DFT results

Crystal, Symmetry, Case, Functional, Remark, Emission width at 0 K (electron capture at charge 0) [eV]
monoclinic HfO2, P21/c, "Au on Hf's site, net spin 1 μB at charge 0 and 0 μB at charge -1", DD-r2SCAN, one charge is never the lowest (negative U); such values missed their lab check, 0.57